With hybrid DFT (HSE06), we obtain for neutral Te on the Hg site in HgZn₄S₂Te₃ [R3m] (40-atom supercell) a calculated widest gap near the Fermi level of 0.592 eV, a calculated gap between filled and empty levels of 0.592 eV, a net spin moment of the cell of 2 μB and a largest spin moment on one atom of 0.578 μB.
Calculations on Al at the Ga position in YCu₃Ga₂ [P6/mmm] (1 of 12 replaced) with hybrid DFT (HSE06) yield a density of states within about 0.4 eV of the Fermi level of 0.379 states/eV per atom.
Calculations on Ru substituting for Si in Zr2Si [I4/mcm] (1 in 8) with hybrid DFT (HSE06) yield a density of states within about 0.4 eV of the Fermi level of 0.551 states/eV per atom.
With r2SCAN+SOC, we obtain for the (100) surface of In2AlAs2Sb [I-4m2] (6.5 Å film) an electron affinity of 4.60 eV.